a parallel bilayer of BN sliding from Ab Bc to Ab Ca stacking, under a vertical pressure of 1 GPa, sites lettered from the bottom, anions in capitals by r²SCAN+rVV10 (remark: not checked against measurements) -> a (constrained to the monolayer lattice constant aML) 2.498 Å, change in the electrostatic potential jump, upper minus lower vacuum -284.0 mV, switchable vertical polarization in 2D (half the absolute difference in areal dipole density between the two states) 1.257 pC/m, E_barrier for interlayer sliding 5.80 meV per unit cell, area-normalized sliding barrier 1.073 meV/Å², maximum interfacial shear stress between the sliding layers 370 MPa
4-layer WS2 with AbA BcB CbC AcA stacking, sites lettered from the bottom, anions in capitals by r²SCAN+rVV10 -> a (constrained to the monolayer lattice constant aML) 3.173 Å
a parallel bilayer of MoS2 sliding from AbA BcB to AbA CaC stacking, under a vertical pressure of 0.5 GPa, sites lettered from the bottom, anions in capitals by r²SCAN+rVV10 (remark: not checked against measurements) -> a (constrained to the monolayer lattice constant aML) 3.171 Å, change in the electrostatic potential jump, upper minus lower vacuum 124.3 mV, switchable vertical polarization in 2D (half the absolute difference in areal dipole density between the two states) 0.550 pC/m, E_barrier for interlayer sliding 17.31 meV per unit cell, area-normalized sliding barrier 1.988 meV/Å², maximum interfacial shear stress between the sliding layers 546 MPa
4-layer WSe2 with AbA BcB CaC AbA stacking, sites lettered from the bottom, anions in capitals by LDA (remark: not checked against measurements) -> a (constrained to the monolayer lattice constant aML) 3.252 Å, potential step ΔV (upper minus lower vacuum) -198.3 mV, P_2D (out of plane, positive upward) -1.756 pC/m
a bilayer of α-In2Se3 (fourfold side down) on α-In2Se3 (fourfold side up) sliding from AcBbA BcCaB to AcBbA CaAbC stacking, under a vertical pressure of 2 GPa, sites lettered from the bottom, anions in capitals by rev-vdW-DF2 (remark: not checked against measurements; a layer's own planes slip at some shifts, so it may keep its form only by symmetry) -> a (constrained to the monolayer lattice constant aML) 4.057 Å, change in the electrostatic potential jump, upper minus lower vacuum 32.6 mV, switchable vertical polarization in 2D (half the absolute difference in areal dipole density between the two states) 0.144 pC/m